Simulation summary

At the r²SCAN ΔSCF on r²SCAN+rVV10 geometries level, a surface Al atom (bonded to 4 O, and to Cl of the adsorbate; 1.0 Å below the adsorbate-free surface's top heavy atom) beside reacted HfCl4 (split into Cl3Hf (on Al and O) and Cl (on Al)) on clean amorphous Al2O3 surface (at a coverage of 0.90/nm²) (remark: its lab check passed, but had no case like this; one small patch, and a learned potential made the glass; its calibration, in a metal, may not carry over; other products may be lower) shows an E_B(Al 2p3/2) (adsorbate-free surface E_vac = 0, calibrated to one experimental line) of 80.37 eV.